{"formula": "In2O3", "sg": "Pbcn", "xc": "r2SCANh", "magnetic moment [Bohr magnetons per atom]": 0.00}
{"formula": "Hf6N5", "sg": "C2/m", "xc": "r²SCAN", "E_f [eV/atom]": -1.74}
{"formula": "InAlSb2", "sg": "R3m", "case": "temperature: 600, bands: hse06, carriers: holes, doping: 19", "xc": "r2SCAN's bands fitted to HSE06's (with spin-orbit coupling)", "band-gap energy of the bands employed, from HSE06 with spin-orbit coupling (SOC) [eV]": 0.91}
{"formula": "Y2SnTe7", "sg": "Cmmm", "xc": "optB86b-vdW", "E_f [eV/atom]": -0.79}
{"formula": "Ba2HfSi2O8", "sg": "P-3", "xc": "HSE06", "computed band gap [eV]": 5.78}
{"formula": "CaHfO3", "sg": "R-3", "xc": "r²SCAN", "E_f [eV/atom]": -3.62, "measured": "CaHfO3 (Pnma): formation enthalpy -433 kcal/mol (298 K)"}
{"formula": "BaSr3Mn4O12", "sg": "R-3m", "xc": "r²SCAN", "density ρ [g cm⁻³]": 6.05, "energy above the convex hull of competing phases [meV/atom]": 71, "E_coh [eV/atom]": 5.28}
{"formula": "TiNb4BeZn2", "sg": "I4/mcm", "xc": "GGA-PBEsol", "density ρ [g cm⁻³]": 7.59, "energy above the convex hull of competing phases [meV/atom]": 52, "density of states at the Fermi level [per eV per atom]": 0.92}
{"formula": "LiPd2Ga", "sg": "I4/mmm", "xc": "r²SCAN", "lowest principal value of ρ_e-ph at 300 K from the r2SCAN functional [uOhm cm]": 3.42, "ρ_max/ρ_min over crystal directions in r2SCAN": 1.90, "phonon-limited resistivity at 77 K from the Ziman formula (r2SCAN) [uOhm cm]": 0.86, "r2SCAN relative temperature coefficient of the electron-phonon resistivity, d(ln ρ)/dT, at 300 K [% per K]": 0.363, "Drude relaxation time at 300 K (r2SCAN) [fs]": 19.7, "r2SCAN plasma frequency [eV]": 7.05}
{"formula": "c-Zr3N4", "xc": "r²SCAN", "B_0 [GPa]": 194, "measured": "bulk modulus 224 GPa (cubic)"}
{"formula": "Ir2WO6", "sg": "P42/mnm", "xc": "r2SCAN, intrinsic part, bands filled at 300 K", "spin Hall conductivity (r2SCAN) [ħ/e S/cm]": -16, "unconventional spin Hall conductivity (r²SCAN, spin polarisation along the spin flow) [ħ/e S/cm]": 1}
{"formula": "MgInGaSnP4", "sg": "I-4", "xc": "HSE06", "computed minimum vertical gap between the valence and conduction bands [eV]": 1.96, "computed E_g (with SOC) [eV]": 1.94, "density ρ [g cm⁻³]": 3.93, "energy above the convex hull of competing phases [meV/atom]": 12}